With MACE-MPA-0 (machine-learned potential), we obtain for Sr2HfRuO6 (C2/m) (-1% biaxial strain in the (100) plane) an energy difference ΔE with respect to the unstrained lattice of 2.648 meV per atom and an average in-plane normal stress (+ tensile, − compressive) of -3.253 GPa. With CHGNet 0.3.0 (machine-learned potential), we obtain for ordered Ge0.5Si1.5C3 (Cm, monoclinic) (-1.2% biaxial strain in the (010) plane) (remark: doubtful: it relaxed to a cell whose proportions differ from the given one's by over 8%) an energy difference ΔE with respect to the unstrained lattice of 4.423 meV per atom and an average in-plane normal stress (+ tensile, − compressive) of -6.188 GPa. With GFN1-xTB (tight binding), we obtain for Pb3CdSe4 (C2/m) (+3% biaxial strain in the (100) plane, other dimensions held) an energy difference ΔE with respect to the unstrained lattice of 20.59 meV per atom and an average in-plane normal stress (+ tensile, − compressive) of 3.909 GPa. Calculations on SrPbTi2O6 (P4/mmm, tetragonal) (+2.25% biaxial strain in the (001) plane) with PET-MAD-S 1.6 (machine-learned potential) yield an energy difference ΔE with respect to the unstrained lattice of 12.40 meV per atom and an average in-plane normal stress (+ tensile, − compressive) of 7.053 GPa.